3C-aluminum nitride | GW (G0W0@PBE) | computed energy gap: 4.63 eV [measured: band gap 5.4 eV (zincblende, 298 K)]
cesium silver antimony chloride double perovskite, under biaxial strain of +1% in the (110) plane | HSE06@PBE | computed energy gap: 2.16 eV
rhombohedral germanium monoselenide | DFT-LDA | computed energy gap: 0.41 eV [measured: GeSe (Pnma): band gap 1.08 eV (indirect)]
titanium orthosilicate (space group Pmma) | HSEsol | computed energy gap: 4.86 eV